Computed values

- Zr3PtPd2Zn3 [P-62m]: GGA-PBEsol lowest zone-centre optic mode frequency (negative when imaginary) 94.63 cm^-1
- V3Ga2 [P4/mbm]: r²SCAN electronic DOS in a window of about ±0.2 eV centered on the Fermi energy 0.502 states/eV per atom
- Pb6Te3SeS2 [Pmmm]: r²SCAN+rVV10 ΔEf -0.57 eV atom⁻¹
- Y2PtAg (110) surface [P4/mmm], d_slab = 7.4 Å: HSEsol (remark: doubtful) electronic DOS in a window of about ±0.2 eV centered on the Fermi energy 0.559 states/eV per atom
- MgNi4O8 [R-3m]: PBEsol+U (remark: not the ground state) highest spin moment of any atom 1.709 μ_B
- Ti2CrCo [P4/mmm], (110) surface, 6.3 Å film: r²SCAN (remark: doubtful) calculated band gap Eg 0.00 eV
- Nb2In5 [P4/mbm], (100) surface, 10.0 Å film: GGA-PBEsol electronic DOS in a window of about ±0.2 eV centered on the Fermi energy 0.838 states/eV per atom
- Ba6PtS5 (010) surface [C2/m], d_slab = 13.4 Å: HSE12s+SOC calculated lowest direct bandgap 2.628 eV